Calculated properties

r²SCAN+rVV10 and r²SCAN gives TaTl3Se4 [I-43m] (remark: signs depend on the cell's orientation) a piezoelectric stress coefficient (e14) of -0.46 C/m².
r2SCAN predicts that BaHfGe2O7 [C2] (remark: signs depend on the cell's orientation) has a piezoelectric stress coefficient (e34) of -0.12 C/m² and a piezoelectric stress coefficient (e36) of -0.33 C/m².